DFT results

Within optB88-vdW, a Pd atom occupying a Ni lattice site (Pd_Ni) in LaNiN (P42/mmc, tetragonal) (25% Pd doping) is found to have a density of states within about 0.4 eV of the Fermi level of 0.510 states/eV per atom.
Within v2-sregTM, Li substituting for Cu in TiCuAl4 (I4/mmm) (1 in 4) is found to have a density of states within about 0.4 eV of the Fermi level of 0.808 states/eV per atom.
A Ga atom occupying a Si lattice site (Ga_Si) (site 1 of 2) in LaYRh4Si4 (Cmmm, orthorhombic) (on 1 of 12 sublattice sites) was studied in DFT-PBEsol, where its density of states within about 0.4 eV of the Fermi level equals 0.471 states/eV per atom.
Within SOGGA, Ga at a substitutional site (Ga_Co) in α-Co (P63/mmc, hexagonal) (on 1 of 36 sublattice sites) is found to have a density of states within about 0.4 eV of the Fermi level of 1.000 states/eV per atom, a spin polarisation near the Fermi level of -53.69 % and a largest spin moment on one atom of 1.641 μB.
CaPdPtAu4 (I-4m2) was studied in DFT-r2SCAN, where its density of states within about 0.4 eV of the Fermi level equals 0.378 states/eV per atom, its shear modulus (Hill average) equals 36.90 GPa, its Young's modulus (Hill average) equals 101.5 GPa, its energy of mixing from CaPd2Au4 and CaPt2Au4 in the I4/mmm structure equals -0.812 meV/atom, its Poisson's ratio (Hill average) equals 0.375 and its longitudinal speed of sound in a polycrystal equals 3.567 km/s.
Within BEEF-vdW, HfZrNiGeSi (Cm, monoclinic) is found to have a density of states within about 0.4 eV of the Fermi level of 0.518 states/eV per atom.
A neutral Au vacancy (6-fold site) in Au7AgGa2Sb2 (I4/mmm) (24-atom cell) was studied in OFR2, where its density of states within about 0.4 eV of the Fermi level equals 0.423 states/eV per atom.
Within DFT-PBEsol, a Pb atom occupying a Sb lattice site (Pb_Sb) in Sc4CSb2 (I4/mmm, tetragonal) (on 1 of 10 sublattice sites) is found to have a density of states within about 0.4 eV of the Fermi level of 0.708 states/eV per atom.
A neutral Pt antisite on the Ti site (Pt_Ti) (site 2 of 2) in Ti3PtSe6 (R-3, rhombohedral) (supercell size: 30 atoms) was studied in DFT-r2SCAN (remark: doubtful: the average over energy may be far from the value at the Fermi level itself, and can even change the other way), where its density of states within about 0.4 eV of the Fermi level equals 0.518 states/eV per atom.
Within DFT-PBEsol, a Ti atom occupying a Lu lattice site (Ti_Lu) (8-fold site) in Lu5Sn3 (P63/mcm, hexagonal) (10% Ti doping) is found to have a density of states within about 0.4 eV of the Fermi level of 0.669 states/eV per atom and a spin polarisation near the Fermi level of 5.74 %.
Sc2CuGa2 (C2/m, monoclinic) was studied in r²SCAN+D3(BJ)-ATM, where its density of states within about 0.4 eV of the Fermi level equals 0.583 states/eV per atom.
Within DFT (LDA), a Pb atom occupying a Bi lattice site (Pb_Bi) (3-fold site) in Bi4As3 (R-3m, rhombohedral) (on 1 of 16 sublattice sites) is found to have a density of states within about 0.4 eV of the Fermi level of 0.477 states/eV per atom.